Calculated properties

formula & symmetry & functional & calculated band gap [eV] & expt. \\
\hline
NaNbO3 & Amm2 & GW (G0W0 from PBE) & 3.57 & NaNbO3 (perovskite, Pbcm): band gap = 3.3 eV \\
ordered TaSi0.75Ge0.25 & Pmmm & MS2 & 0.00 & - \\